Simulation summary

Within GGA-PBEsol, orthorhombic beryllium silicon nitride [Pna21] is found to have an energy relative to the Pca21 phase of -111.3 meV atom⁻¹. Within PET-OMat-S (machine-learned potential), CoAsS [P2/m] is found to have an energy relative to the Pca21 phase of 123.2 meV atom⁻¹.